Calculations on the removal of one surface atom as H2O(g) on reconstructed fluorinated h-La2O3(0001) with F, after adsorption of 3.3 HF per nm² (1.20 nm² cell) with r2SCAN+rVV10 (remark: not checked against measurements; a rebuilt layer, which a real surface needn't reach; an upper bound) yield a removal energy at the easiest site found, with any ligands taken from the surface of 1.48 eV.

Calculations on an ordered monolayer of the thiol C2H6S (R-SH → RS* + ½ H2, R = ethyl) on clean Pt(111) (4.28 molecules per nm², 2 per cell) with optB88-vdW on rev-vdW-DF2 geometries (remark: this kind of calculation missed its lab check; such changes were mostly too negative; noisy by about 0.05 eV) yield a work function shift ΔΦ on coating of -2.23 eV.

Calculations on the (5 3 -1) facet of Ir (iridium) (Fm-3m) (unreconstructed, vicinal to (110)) with LDA on rescaled PBEsol geometries (remark: not checked against measurements) yield a work function of 5.37 eV.

Calculations on gaseous Pt(CO)2(thf) (name: dicarbonyl(tetrahydrofuran)platinum) with G0W0@ωB97X-D3(BJ)//ωB97X-D3(BJ) (remark: not checked against measurements) yield a binding energy of occupied level 13, counted from the highest, with levels of like energy grouped of 15.6 eV, a binding energy of occupied level 14, counted from the highest, with levels of like energy grouped of 16.1 eV, a binding energy of occupied level 15, counted from the highest, with levels of like energy grouped of 16.6 eV, a binding energy of occupied level 16, counted from the highest, with levels of like energy grouped of 17.1 eV, a binding energy of occupied level 17, counted from the highest, with levels of like energy grouped of 17.6 eV and a binding energy of occupied level 18, counted from the highest, with levels of like energy grouped of 18.6 eV.

Calculations on Pt on B's site in Al7BN8 (Cm) (an ordered alloy, with the pure elements as reservoirs) with HSE06 hybrid DFT (remark: a hybrid suits this metal reservoir poorly; not checked against measurements) yield a defect formation energy of the -2 charge state for E_F at the valence band edge of 9.71 eV and a defect formation energy of the -3 charge state for E_F at the valence band edge of 13.63 eV.

With r2SCAN+rVV10, we obtain for the reaction Nb-O + CH3OH → Nb-OCH3 + H-O of one molecule with one Nb-O bond in Nb2O5 in the amorphous state (at one 2.15 Å bond picked as typical, with the attacked Nb bonded to 6 O, and the leaving O to 3 Nb at angles of 118° and 131° to the bond) (remark: not checked against measurements; a learned potential made the glass; other bonds change too; the search is unsure in glasses with a metal) an energy of the pre-reaction complex relative to the gas-phase molecule and the bare glass of 0.25 eV.

Calculations on a bilayer of GaSe-type Ga2SSe (Se-Ga-Ga-S from the bottom) on SnS2 with its upper layer shifted 1/6 of the cell's long diagonal from AbC CaaC stacking (sites lettered from the bottom, anions in capitals, strained to a common lattice, AbC AbbA is at 1/3) with r2SCAN+rVV10 (remark: not checked against measurements) yield an energy relative to AbC AbbA stacking of 41.83 meV per unit cell, a vertical distance between the nearest atomic planes of adjacent layers of 3.576 Å and an electrostatic potential step Δφ across the slab (vacuum above minus below) of -197.5 mV.

With PBEsol on r2SCAN+rVV10 geometries, we obtain for Sc-substituted perovskite BaZrO3 (1 Sc_Zr + 1 H_i per 8 f.u.) (lowest arrangement found, stress-free, space group Pm, pseudocubic axes a ≤ b ≤ c) (remark: not checked against measurements) a mean Born effective charge Z*_aa of Sc of 4.55 e, a mean Born charge of scandium in the b direction of 3.95 e, an average Born effective charge of Sc along the c axis of 4.74 e, a mean Born effective charge Z*_aa of O of -2.89 e, a mean Born charge of oxygen in the b direction of -2.83 e and an average Born effective charge of O along the c axis of -2.89 e.

Calculations on the recoil ejection of AlF from the surface of fluorinated α-Al2O3(0001), with 15.3 bridging F per nm², then modified (O replaced by 2 F: 4.4 per nm²) (kick along the outward normal to the group AlF as a whole with ligands that it shared with its neighbours, which has 5 Al-F and 1 F-Al bonds to the surface and whose Al lies 1.17 Å below the highest atom, 1.37 nm² cell at 0 K) with RPBE on r2SCAN geometries (remark: not checked against measurements) yield an energy to remove a neutral AlF fragment to infinity without any relaxation of 12.63 eV.

Calculations on the reaction Zr(dmae)* + 3 F* → Zr vacancy + ZrF3(dmae)(g) (dmae = 2-dimethylaminoethoxide) at a top Zr atom (originally bonded to 6 F; already out on the surface, 6.4 Å from its lattice site) on fluorinated m-ZrO2(-111) with 18.0 F/nm² (in a rebuilt form of the surface, 1.33 nm² cell) with ωB97M-V//r2SCAN+rVV10 (remark: not checked against measurements; the surface has many rebuilt forms, and lower ones may exist; the surface is metastable, as it has a lower form) yield an E_des(etch product) of 3.30 eV.

With LAK on r2SCAN geometries, we obtain for an O atom (bonded to 3 Ga; 2.56 Å from the defect) at an O vacancy (charge +2; the missing O was bonded to 2 In and 1 Ga; nearest metals Ga at 2.0 Å, In at 2.1 Å, In at 2.5 Å, In at 3.0 Å and In at 3.2 Å) in amorphous oxide of In and Ga in the atomic ratio 1:2 (remark: such values missed their lab check; a learned potential made the glass) a nuclear quadrupole coupling constant C_Q of ¹⁷O of 4.89 MHz.

With optB88-vdW//rev-vdW-DF2, we obtain for the reaction Al(N(CH3)2)2(MeCp)* → Al(N(CH3)2)2* + (MeCp)* on Al-terminated D023-ZrAl3(110) (remark: this method puts whole depositions too far uphill) a ΔE_rxn (species adsorbed separately) of -0.19 eV.

Calculations on a freestanding (110)-oriented rutile TiO2 (P42/mnm) film 6 cation layers thick (2×1 cell, bare, doped with 2 In for Ti and 1 O vacancy per 38 Å² cell, dopants in the outermost cation layer) with one-shot HSE06 on r2SCAN+rVV10 orbitals and geometries (remark: not checked against measurements; one-shot gaps come out too wide in this compound; the k-mesh can miss a band edge) yield an electron affinity (E_vac − E_C), near-dopant face of 3.92 eV, an EA (far face) of 4.39 eV and a calculated band gap (counting any surface states) of 3.95 eV.

With HSE06 at r2SCAN's lattice, we obtain for oxygen at the arsenic position next to oxygen at the arsenic position in cubic gallium arsenide (charge +2, C2v symmetry, local vibrational mode: the 2nd highest of 6, shared by the defect's O and O) a harmonic vibrational frequency (64-site supercell, single k-point) of 396 1/cm.

With optB88-vdW//rev-vdW-DF2, we obtain for the Si2H6* → 2SiH3* step on Si-terminated TaSi2(10-12) + 9.2 Cl/nm² (1.53 nm² cell) (remark: the same calculation in rev-vdW-DF2 missed its lab check on clean surfaces' barriers; the layer has a lower arrangement that the search missed; the surface itself rearranges; counts from the reactant's rearranged layer; the top may be too high, as its layer is in a higher form than the reactant's; may include a further rebuilding of the surface; the layer is metastable; only an estimate, as no saddle converged) a saddle-point energy with respect to the gaseous reactant of 2.54 eV.

Calculations on Ti-for-Al substitution at the Σ7 [-111] (321) symmetrical tilt GB of NiAl (CsCl prototype) (1.09 solute atoms per nm²) with DFT (PBEsol) (remark: not checked against measurements) yield a segregation energy relative to the equivalent site in bulk NiAl (negative if bound), most stable site of -0.28 eV.

Calculations on a C atom (bonded to H and 2 C, and to Si of the surface; one of 2 alike) of intact adsorbed aniline on bare silicon (111) in the adatom and rest-atom (2×2) reconstruction (coverage 0.65 per nm²) with HSE06 ΔSCF on r2SCAN+rVV10 geometries (remark: the real surface's full reconstruction is left out) yield a C 1s BE (vs. E_vac of the adsorbate-free surface, one-point calibration to experiment) of 289.10 eV.

With r2SCAN on HSE06 geometries, we obtain for tin at the silicon position next to sulfur at the oxygen position in alpha-quartz silica (P3221) (charge -1, spin 1/2, about C1 symmetry) a spin population summed over all O atoms of 0.31 electrons, a spin population summed over all S atoms of 0.28 electrons, a spin population summed over all Si atoms of 0.01 electrons and a spin population summed over all Sn atoms of 0.39 electrons.

Calculations on a boron antisite on the nitrogen site in hexagonal boron nitride (at the measured lattice, charge +1, spin 1/2, about C1 symmetry, nucleus: B with 2 N at 1.44 to 1.45 Å and 1 B at 1.69 Å, 1.69 Å from the atom with the most spin) with PBEsol on HSE06 geometries (remark: the state is in doubt) yield a ¹¹B Fermi contact term A_iso of -6.30 MHz, an A_dip(¹¹B) (A∥ = A_iso + 2A_dip) of 2.37 MHz, a C_Q(¹¹B) of 4.17 MHz and a net spin within the atom's Voronoi cell of 0.014 electrons.

Calculations on Sb diffusion along the Σ5 (310)[001] symmetric tilt grain boundary in fcc Rh with DFT (PBEsol) (remark: the same calculation in r2SCAN missed its lab check; may depend on the cell's width) yield an E_m of the Sb interstitial/interstitialcy along [001] of 0.55 eV.

Calculations on Sb on Zn's site in ZnInGaO4 (R3m) (ordered model, charge +2, 1 unpaired electron, no free-carrier scattering, averaged over directions) with r2SCAN + T-matrix and Boltzmann transport (remark: this method missed its lab check on dopants that give free carriers; the defect's scattering is probably a little low; leaves out scattering by the defect's spin or reorientation; the real, disordered material conducts heat much less well) yield a phononic thermal conductivity at room temperature with 1 × 10¹⁷ defects per cubic centimeter of 23.9 W/m·K, a phononic thermal conductivity at room temperature with 1 × 10¹⁸ defects per cubic centimeter of 23.3 W/m·K, a κ_ph (T = 300 K, n_def = 1 × 10¹⁹ cm⁻³) of 20.0 W/m·K, a phonon thermal conductivity at room temperature and a defect density of 1 × 10²⁰ cm⁻³ of 12.5 W/m·K and a phonon thermal conductivity at room temperature and a defect density of 1 × 10²¹ cm⁻³ of 4.98 W/m·K.

Calculations on the reaction MoCp(CO)2(NO)* + H* → Mo(CO)2(NO)* + CpH* on Mo(321) precovered with 10.8 H per nm² (1.67 nm² cell) with RPBE//rev-vdW-DF2 (remark: an adsorbed state may be short-lived; the layer rearranges into a higher form than its reference, and a lower one may exist; only an estimate, as no saddle converged; further bonds break past the saddle) yield an activation barrier from reactants adsorbed at infinite separation of 2.68 eV.

Calculations on the band of the Ru-C stretch of CH3 bonded to Ru (one mode per cell) at the reacting site after the step Pt(MeCp)Me3 → Pt(MeCp)Me2* + Me* on Ru(0001) with hcp-site O at one-quarter-monolayer coverage in a (2×2) arrangement (1.0 nm² cell) with r2SCAN+rVV10 (remark: such values missed their lab check in r2SCAN+rVV10; the product may have lower forms) yield a wave number (harmonic) of 471 1/cm and a vibrational wavenumber in the harmonic approximation with hydrogen exchanged for deuterium of 436 1/cm.

With HSE06 on r2SCAN+rVV10 geometries, we obtain for ZrO2, tetragonal, S.G. P42/nmc, 12.5% of cation sites occupied by Ce (clamped to the polar phase's (001) plane at -2% biaxial strain, in its own lowest orientation, one quasi-random Zr28Ce4O64 cell) (remark: the same calculation in r2SCAN+rVV10 missed its lab check) an energy relative to the polar orthorhombic Pca2_1 film of 1.3 meV per formula unit.